Calculated properties

## elementary step *SiF$_{2}$I → *SiFI + *F on the Si/Ti-terminated (131) facet of TiSi$_{2}$ (C54 structure, a < b < c)
harmonic transition-state theory on r²SCAN+rVV10//rev-vdW-DF2 results
remark: the same calculation in rev-vdW-DF2 missed its lab check on barriers
log10 of the rate constant of the forward reaction in s⁻¹ at 200 °C: 6.9
log10 of the rate constant of the forward reaction in s⁻¹ at 300 °C: 7.8
log10 of the rate constant of the forward reaction in s⁻¹ at 400 °C: 8.5
300 °C reverse rate constant per site at unit coverages, log10(k/s⁻¹): 1.9

## (101)-oriented α-cristobalite SiO$_{2}$ with a single-silanol surface concentration of 4.9 × 10¹⁴ cm⁻², Zr atom (bonded to 4 F, and to 2 O of the surface) of intact adsorbed ZrF4, coverage 0.61 × 10¹⁴ cm⁻²
HSE06 ΔSCF on r²SCAN+rVV10 geometries results
remark: not checked against measurements; less sure for a transition metal in a compound
ΔE$_{B}$(Zr 3d5/2) relative to Zr bound to 4 F in ZrF$_{4}$(g): -1.42 eV